Calculated properties

Within DFT (r2SCAN), an In atom (bonded to 6 O; 3.50 Å from the defect) at an O vacancy with one H 2.2 Å away (charge -1; as H on metal; the missing O was bonded to 4 In; the metals nearest to the vacant site are In at 1.8 Å, In at 2.0 Å, In at 2.4 Å, In at 2.6 Å and In at 3.7 Å) in In-Ga-Zn oxide (amorphous, 3:1:1 metal atomic ratio) (remark: not checked against measurements; a learned potential made the glass; it may ionize in a larger cell; metals trap two of the electrons, and in HSE06 such forms are almost never as stable as charge +1; without the cell's charged background, about 0.2 eV higher per unit of positive charge; with the core hole its sign may differ) is found to have an initial-state In 1s binding-energy shift (relative to its element's mean in the defect-free film) of -0.19 eV and an initial-state In 1s binding-energy shift (relative to the same atom without the defect) of 0.00 eV.
An O vacancy (charge +2) in In-Ga-Zn oxide (amorphous, 10:1:1 metal atomic ratio) was studied in DFT (r2SCAN) (remark: not checked against measurements; a learned potential made the glass; without the cell's charged background, about 0.2 eV higher per unit of positive charge; with the core hole its sign may differ; some sites aren't minima in HSE06; some sites include a lasting rearrangement of the glass), where its initial-state O 1s binding-energy shift (averaged over the O within 4 Å of the defect, relative to the same atoms without it, mean over 33 sites) equals 0.15 eV, its initial-state O 1s binding-energy shift (averaged over the O within 4 Å of the defect, relative to the same atoms without it, lowest of 33 sites) equals -0.07 eV and its initial-state O 1s binding-energy shift (averaged over the O within 4 Å of the defect, relative to the same atoms without it, highest of 33 sites) equals 0.41 eV.
Within r2SCAN+rVV10, polar orthorhombic (Pca21) Hf0.5Zr0.5O2 with Ga on 6.25% of the cation sites and P on 6.25% of the cation sites (stress-free, one quasi-random Hf14Zr14Ga2P2O64 cell, single domain, axis 1 the long one and 3 along the polarization as counted from fluorite) (remark: not checked against measurements) is found to have an elastic constant C11 of 304 GPa, an elastic constant C22 of 329 GPa, an elastic constant C33 of 338 GPa, an elastic constant C23 of 134 GPa, an elastic constant C13 of 111 GPa and an elastic constant C12 of 118 GPa.
Within ωB97M-V with measured sublimation enthalpies and rev-vdW-DF2's formation energy of the solid, the reaction Co(acac)2(g) + 2 SiH3N(CH3)2(g) → CoSi2(s) + 6/5 CH2CCCCH2(g) + 2 CH3NCH2(g) + 4 CO(g) + 43/5 H2(g) (acac: acetylacetonate) (remark: this method missed its lab check) is found to have a reaction enthalpy at 298 K of 10.30 eV.
An O atom (of a hydroxyl; neighbours Zn at 2.00 Å (which has 5 O), Zn at 2.03 Å (4 O); H at 0.974 Å; 0.97 Å from the defect) at interstitial H (charge -1; as a hydroxyl; nearest metals Zn at 2.4 Å, Zn at 2.4 Å, Zn at 2.7 Å, Zn at 2.9 Å and Ga at 3.3 Å) in amorphous Ga-Zn oxide (Ga:Zn = 1:2) was studied in HSE06 on r2SCAN geometries (remark: such values missed their lab check; a learned potential made the glass; metals trap two of the electrons, and in HSE06 such forms are almost never as stable as charge +1; includes a lasting rearrangement of the glass), where its quadrupole coupling C_Q of ¹⁷O equals 7.35 MHz and its field-gradient asymmetry η equals 0.62.
Within r2SCAN ΔSCF on r2SCAN+rVV10 geometries, a Cl atom (bonded to Ta; one of 5 alike) of intact adsorbed TaCl5 on dried amorphous SiO2, with strained, exposed Si and 1.4 free OH per nm² (coverage 0.69 per nm²) (remark: not checked against measurements; one small patch, and a learned potential made the glass; the surface is metastable, as it has a lower form; at best metastable, as a reacted form is lower; a bond of the surface opens) is found to have a core-level Cl 2p3/2 binding-energy shift (relative to Cl bonded to Ta in gaseous TaCl5, a mean over 5 such atoms) of -2.82 eV, an initial-state part of the Cl 2p3/2 shift (relative to Cl bonded to Ta in gaseous TaCl5, a mean over 5 such atoms) of -2.09 eV and a final-state (screening) part of the Cl 2p3/2 shift (relative to Cl bonded to Ta in gaseous TaCl5, a mean over 5 such atoms) of -0.73 eV.
Within HSE06-D3(BJ)//r2SCAN+rVV10 with a ωB97M-V cluster correction, the etch step (*Ge)2(*GeI)GeI + I(g) → (*Ge)2GeI2 + *GeI• (I• breaking the Ge-Ge dimer bond) on Ge(100)-(2×1), with one I on each dimer atom (1.28 nm² cell) (remark: r2SCAN+rVV10 missed its lab check on barriers; a barrierless path may exist; its electronic state is in doubt; semilocal DFT tends to lower or remove radicals' barriers) is found to have an activation barrier (from the adsorbed state) of 1.40 eV and an overall barrier (largest rise from any state to a later one) of 1.40 eV.
an As dangling bond (backed by one As, one Ga and one In) with added OH near the interface of Al2O3 on As-terminated In0.5Ga0.5As(001) (1.3 Å into the In0.5Ga0.5As from interface 2, the lower As-terminated (001) face of In0.5Ga0.5As against Al2O3) was studied in hybrid DFT (HSE06) (remark: one site in one model; the site was built around H, so may be tight; a lower structure may be missing; the passivant also bonds to other atoms; not checked against measurements), where its binding energy (positive if bound) relative to a free OH radical (charge 0 before and after) equals 3.26 eV and its binding energy (positive if bound) relative to a free OH radical (Fermi level at the VBM of In0.5Ga0.5As) equals 3.10 eV.
An O atom (bonded to 1 In, 1 Ga and 1 Zn at 1.84 to 2.07 Å) in In-Ga-Zn oxide (amorphous, 2:3:1 metal atomic ratio) (defect-free, quenched sample 4) was studied in DFT (r2SCAN) (remark: such values missed their lab check; a learned potential made the glass), where its quadrupole coupling C_Q of ¹⁷O equals 5.25 MHz and its field-gradient asymmetry η equals 0.52.
an antiparallel bilayer of CdI2-type ZnBr2 on GaSe in AbbA BaC stacking (sites lettered from the bottom, anions in capitals, strained to a common lattice) was studied in optB86b-vdW (remark: not checked against measurements), where its electrostatic potential step (vacuum above minus below) equals 69.2 mV, its interlayer shear mode of rigid layers equals 12.9 cm-1 and its interlayer breathing mode of rigid layers equals 27.0 cm-1.
A C atom (in C9H21O3Ti; bonded to H, O and 2 C; C-O 1.41 Å, C-C 1.52 Å) of the adsorbed product of the step O-H* + Ti(OiPr)4 → O-Ti(OiPr)3* + iPrOH on hydroxylated β-Ga2O3(010), with 5.8 terminal OH and 5.8 bridging OH per nm² (coverage 0.73 per nm²) was studied in r2SCAN ΔSCF on r2SCAN+rVV10 geometries (remark: its lab check passed, but had no case like this; the product may have lower forms), where its core-level C 1s binding energy (from the vacuum level of the adsorbate-free surface, calibrated to one measured line) equals 291.97 eV.
Within r2SCAN-D4//rev-vdW-DF2, solid Lu(C10H10F7O2)3(bipy) (C10H10F7O2 has SMILES CC(C)(C)C(=O)C=C([O-])C(F)(F)C(F)(F)C(F)(F)F) (molecular crystal, space group P21/c, 4 formula units per primitive cell, hypothetical packing copied from the Dy analogue) (remark: the same calculation in rev-vdW-DF2 missed its lab check on differences between like compounds) is found to have a static sublimation energy (no vibrations) of 177.7 kJ/mol, a sublimation enthalpy at 298 K (estimated as the static energy minus 2RT) of 172.7 kJ/mol and a D4 dispersion part of the static sublimation energy of 122.9 kJ/mol.
Y on La's site next to a vacancy of O in hexagonal La2O3 (P-3m1) (in its lowest form at each charge) was studied in DFT (r2SCAN) (remark: not checked against measurements), where its relaxation volume (charge +2, Fermi level at the valence band top) equals -2.6 Å³, its relaxation volume (charge +2, Fermi level at the conduction band bottom) equals -2.0 Å³, its slope of the formation energy with tensile biaxial strain in the (001) plane (charge +2, Fermi level at the valence band top) equals 158 meV/% and its slope of the formation energy with tensile strain under uniaxial stress along [100] (charge +2, Fermi level at the valence band top) equals 30 meV/%.
An N atom (bonded to 2 Si at 1.62 to 1.68 Å with an angle of 132°; 4.0 Å from the defect's centre; 0.4 Å into the amorphous Si3N4 from the interface) at a Si vacancy (charge 0; 2.5 Å into the Si from the interface) in a stack of Si₃N₄-covered Si(001) was studied in hybrid DFT (HSE06) (remark: one small model of the interface; atoms move off their sites), where its intrinsic-atomic-orbital (IAO) charge of N (ground state) equals -1.05 e.
the gas-phase protolysis MoO2(acac)2 + (CH3)3CNH2 → MoO2((CH3)3CNH)(acac) + Hacac (Hacac: acetylacetone (enol), acac: acetylacetonate) was studied in r2SCAN-D4//ωB97X-D3(BJ) (remark: the same calculation in ωB97M-V missed its lab check on activation energies; the saddle lies below the separated products), where its activation enthalpy at 298 K (from separated reactants, singlet path) equals 12.6 kJ/mol.
thermal ALD of Mo on Mo(111) from MoCp(CO)2(NO), then NH3 (doses: 10 Pa for 2 s then 100 Pa for 10 s, with 5 s purges) was studied in a mean-field microkinetic model on RPBE//rev-vdW-DF2 (worse than guessing on published processes) (remark: this model missed its lab check; the precursor already loosens a ligand as it lands; the model has no sink for the precursor's carbon, so any that stays limits growth; saturation is unsure, as dense layers rebuild the surface; no growth of Mo, with solid Mo2C favoured; that may be false, as this functional puts deposition too far uphill), where its net Mo growth per cycle (200 °C) equals 0.00 atoms/nm², its net Mo growth per cycle (300 °C) equals 0.00 atoms/nm² and its net Mo growth per cycle (400 °C) equals 0.00 atoms/nm².
An O atom (bonded to 4 In; 3.45 Å from the defect) at interstitial H (charge -1; as a hydroxyl; nearest metals In at 2.2 Å, In at 2.5 Å, Zn at 2.5 Å, In at 2.9 Å and Zn at 3.2 Å) in indium zinc oxide (amorphous, 2 In per 1 Zn) was studied in DFT (r2SCAN) (remark: not checked against measurements; a learned potential made the glass; it may ionize in a larger cell; metals trap two of the electrons, and in HSE06 such forms are almost never as stable as charge +1; without the cell's charged background, about 0.2 eV higher per unit of positive charge; with the core hole its sign may differ), where its initial-state O 1s binding-energy shift (relative to its element's mean in the defect-free film) equals -0.38 eV and its initial-state O 1s binding-energy shift (relative to the same atom without the defect) equals -0.01 eV.
Within r2SCAN+rVV10, a charge-neutral 180° domain wall in single-layer SnGeSe₂ of the SnS type, Ge and Se above and Sn and Se below (started between two rows, two walls per 10 cells) (remark: not checked against measurements; the wall may be at a saddle, and functionals differ widely) is found to have a wall energy (negative if stripes are preferred) of 106.59 meV/Å, a wall width (from the steepest gradient between rows) of 3.8 Å and a peak polar displacement between the walls as a share of the uniform layer's of 0.99.
Within DD-r2SCAN, the (Be_C + Ge_C) complex in cubic diamond (carbon) (in its lowest form at each charge) is found to have a relaxation volume (charge -1, Fermi level at the valence band top) of 13.2 Å³, a relaxation volume (charge -1, Fermi level at the conduction band bottom) of 12.3 Å³, a slope of the formation energy with tensile biaxial strain in the (001) plane (charge -1, Fermi level at the valence band top) of -688 meV/%, a slope of the formation energy with tensile strain under uniaxial stress along [110] (charge -1, Fermi level at the valence band top, minimum over orientations) of -411 meV/% and a slope of the formation energy with tensile strain under uniaxial stress along [110] (charge -1, Fermi level at the valence band top, maximum over orientations) of -270 meV/%.
The (Si_N + Si_N) complex in beta-trisilicon tetranitride (P6₃/m) (charge +1, spin 1/2, on the N site with 3 Si at a mean 1.73 Å and the N site with 3 Si at a mean 1.73 Å, about C3 symmetry) was studied in PBEsol on HSE06 geometries (remark: this charge is never the stable one), where its net spin on all the N atoms equals 0.39 electrons and its net spin on all the Si atoms equals 0.61 electrons.
Within ωB97M-V//ωB97X-D3(BJ), the reactant complex of the gas-phase ligand exchange SiH(CH3)2(N(CH3)2) + AlH3 → SiH2(CH3)(N(CH3)2) + AlH2(CH3) (singlet) (remark: not checked against measurements) is found to have an enthalpy at 298 K relative to the separated reactants of -125.1 kJ/mol.
Within DFT (r2SCAN), an O atom (bonded to 1 In, 1 Ga and 1 Zn; to 1 In, 2 Ga and 1 Zn without the defect; 3.26 Å from the defect) at an O vacancy holding one H (charge -1; as H on metal; the missing O was bonded to 1 In, 1 Ga and 1 Zn; nearest metals Zn at 1.7 Å, Ga at 1.9 Å, In at 2.6 Å, Ga at 3.0 Å and Ga at 3.4 Å) in In-Ga-Zn oxide (amorphous, 1:2:1 metal atomic ratio) (remark: not checked against measurements; a learned potential made the glass; it may ionize in a larger cell; metals trap two of the electrons, and in HSE06 such forms are almost never as stable as charge +1; without the cell's charged background, about 0.2 eV higher per unit of positive charge; with the core hole its sign may differ) is found to have an initial-state O 1s binding-energy shift (relative to its element's mean in the defect-free film) of -0.36 eV and an initial-state O 1s binding-energy shift (relative to the same atom without the defect) of -0.64 eV.
an N vacancy with added 2 H near the interface of Al2O3 on GaN(0001) (4.1 Å into the GaN from interface 1, the Ga face, (0001), of GaN against Al2O3) was studied in hybrid DFT (HSE06) (remark: one site in one model), where its net spin moment (charge state +1) equals 0.00 μB.
Within r2SCAN on HSE06 geometries, Be on Si's site in 4H-SiC (P63mc) (4H polytype, charge 0, spin 1, on the hexagonal site of Si, about Cs symmetry) is found to have a net spin on all the Be atoms of 0.10 electrons, a net spin on all the C atoms of 1.83 electrons and a net spin on all the Si atoms of 0.07 electrons.